Simulation summary

- amorphous In-Ga mixed oxide with a molar In-to-Ga ratio of 2:1, O atom (bonded to 3 Ga; 2.95 Å from the defect) at an O vacancy holding two H (charge 0; as two H on metals; the missing O was bonded to 2 In and 2 Ga; nearest metals Ga at 2.0 Å, Ga at 2.0 Å, In at 2.6 Å, In at 2.6 Å and Ga at 3.5 Å): r²SCAN (remark: not checked against measurements; a learned potential made the glass; with the core hole its sign may differ) initial-state O 1s binding energy relative to the average for oxygen in the defect-free film 0.81 eV, initial-state O 1s core-level binding energy shift relative to the same atom in the defect-free structure -0.08 eV
- amorphous 2:3:1 indium-gallium-zinc oxide, O atom (bonded to 1 In and 2 Ga; 3.92 Å from the defect) (the higher in shift of 2 such) at interstitial H (charge -1; as a hydroxyl; nearest metals Zn at 2.3 Å, Ga at 2.5 Å, In at 2.7 Å, In at 3.0 Å and Ga at 3.1 Å): r²SCAN (remark: not checked against measurements; a learned potential made the glass; it may ionize in a larger cell; metals trap two of the electrons, and in HSE06 such forms are almost never as stable as charge +1; includes a lasting rearrangement of the glass; without the cell's charged background, about 0.2 eV higher per unit of positive charge; with the core hole its sign may differ) initial-state O 1s binding energy relative to the average for oxygen in the defect-free film 0.20 eV, initial-state O 1s core-level binding energy shift relative to the same atom in the defect-free structure 0.13 eV
- amorphous Ga-Zn mixed oxide with a molar Ga-to-Zn ratio of 1:1, O atom (bonded to 1 Ga and 2 Zn; 3.58 Å from the defect) at an O vacancy (charge 0; the missing O was bonded to 2 Ga and 1 Zn; nearest metals Ga at 1.7 Å, Zn at 1.9 Å, Ga at 2.9 Å, Ga at 3.0 Å and Ga at 3.6 Å): r²SCAN (remark: not checked against measurements; a learned potential made the glass; includes a lasting rearrangement of the glass; with the core hole its sign may differ) initial-state O 1s binding energy relative to the average for oxygen in the defect-free film -0.57 eV, initial-state O 1s core-level binding energy shift relative to the same atom in the defect-free structure 0.04 eV
- amorphous InGaZnO4 of low density (4.75 g/cm³), O atom (bonded to 1 In, 1 Ga and 1 Zn; 3.40 Å from the defect) at two interstitial H from a split H2 (charge 0; as one H on metal and a hydroxyl; the metals nearest to either H are In at 1.7 Å, Zn at 2.4 Å, Zn at 2.4 Å, In at 2.8 Å and Zn at 3.4 Å): r²SCAN (remark: not checked against measurements; a learned potential made the glass; the structure isn't a minimum in HSE06; with the core hole its sign may differ) initial-state O 1s binding energy relative to the average for oxygen in the defect-free film -0.58 eV, initial-state O 1s core-level binding energy shift relative to the same atom in the defect-free structure -0.20 eV